{"compound": "AlBiTaNbO8", "space_group": "P2", "method": "TASK", "remark": "doubtful", "CBM effective mass [m₀]": 1.83}
{"compound": "KLiCrO₄", "space_group": "I-4, no. 82", "method": "HSE06", "CBM effective mass [m₀]": 3.89}